DFT results

Pt (111), bare, reaction [C4H9O3P]H* + Hf(NMe2)4 → [C4H9O3P]Hf(NMe2)3* + HNMe2 (Hf(NMe2)4 = tetrakis(dimethylamido)hafnium) at a full inhibitor layer of butylphosphonic acid (bound by BuPO3H2 → PC4H10O3* + ½ H2; 4.8 per nm²), 1.67 nm² cell, gas at 10 Pa
functional: transition-state theory on r2SCAN+rVV10
remark: not checked against measurements; a chelated product may be lower; an upper limit; with estimated vibrations
lg(r_net / s⁻¹) per site, competing pathways excluded, T = 150 °C: 4.1
lg(r_net / s⁻¹) per site, competing pathways excluded, T = 250 °C: 4.1
lg(r_net / s⁻¹) per site, competing pathways excluded, T = 350 °C: 4.0

Si0.5Ge0.5(100), with OH on each dimer's Si and H on its Ge, on alternate sides of the row, reaction Ge-H* + Ru(tmm)(CO)3 → Ge-Ru(CO)3(tmm·H)* (Ru(tmm)(CO)3 = tricarbonyl(trimethylenemethane)ruthenium) at a full inhibitor layer of (dimethylamino)trimethylsilane (bound by SiMe3(NMe2) + H* → SiC3H9* + C2H7N; 3.3 per nm²), 1.22 nm² cell, gas at 10 Pa
functional: transition-state theory on ωB97M-V//r2SCAN+rVV10
remark: not checked against measurements; a structure isn't fully relaxed; from a constrained structure, not a true saddle; one random arrangement of the alloy; the final products' energy is unknown; with estimated vibrations
lg(r_net / s⁻¹) per site, competing pathways excluded, T = 150 °C: -49.3
lg(r_net / s⁻¹) per site, competing pathways excluded, T = 250 °C: -40.0
lg(r_net / s⁻¹) per site, competing pathways excluded, T = 350 °C: -33.7